{"compound": "tetragonal Fe6NiPtN2", "space_group": "No. 139", "method": "r2SCAN", "cell volume per atom [Å³ per atom]": 11.1}
{"compound": "monoclinic C2As4O4Se3", "space_group": "No. 15", "method": "r2SCAN+D3(BJ)", "⟨dNN⟩ (As site, 2-fold coordination) [angstrom]": 2.052}
{"compound": "rhombohedral B6Sb", "space_group": "No. 166", "method": "PBEsol", "directionally averaged hole effective mass (harmonic mean) [m_0]": 0.517, "G_Hill [GPa]": 136.6, "polycrystalline Young's modulus (Hill) [GPa]": 322.0, "C11 [GPa]": 386.3, "C12 [GPa]": 117.4}
{"compound": "monoclinic CsAlS2", "space_group": "No. 15", "system": "ε_[010] = -2.25%, uniaxial", "method": "GLLB-SC", "computed electronic band gap [eV]": 6.60}
{"compound": "hexagonal Cr4AuGeC2", "space_group": "No. 187", "method": "SevenNet-0 (machine-learned potential)", "remark": "without LO-TO splitting", "maximum zone-center phonon frequency (no LO-TO splitting) [cm-1]": 590}
{"compound": "Mg2TiGeO6", "space_group": "C2/m", "method": "HSE06", "cell volume per atom [Å³ per atom]": 9.4}
{"compound": "tetragonal CuGaOTe", "space_group": "No. 129", "system": "fixed CuAlOTe cell", "method": "HSE06", "N(E) within ~0.2 eV of EF [states/eV per atom]": 0.248}
{"compound": "Co6Ag", "space_group": "C2/m", "method": "EAM (force field)", "G_Hill [GPa]": 44.38, "polycrystalline Young's modulus (Hill) [GPa]": 121.9, "Poisson's ratio (Voigt–Reuss–Hill average)": 0.374, "polycrystalline P-wave velocity [km s⁻¹]": 4.942, "isotropic aggregate VS [km s⁻¹]": 2.219, "θD from the mean sound velocity [K]": 324.2}
{"compound": "tetragonal Pt12In2AlGa", "space_group": "No. 139", "method": "TM", "remark": "doubtful: it includes the strain energy of another functional's geometry", "E_f [eV per atom]": -0.49}
{"compound": "triclinic C4Cl4S3", "space_group": "No. 2", "system": "at 3 gigapascals", "method": "rVV10", "directionally averaged hole effective mass (harmonic mean) [m_0]": 3.248}
{"compound": "Ti5Ir4Al", "space_group": "P4/mmm", "method": "r2SCAN+rVV10", "cell volume per atom [Å³ per atom]": 15.0}
{"compound": "monoclinic WOCl2", "space_group": "No. 12", "method": "LDA", "remark": "doubtful: it includes the strain energy of another functional's geometry", "E_f [eV per atom]": -1.70, "measured": "WOCl2 (phase not stated): formation enthalpy -648 kJ/mol (298 K)"}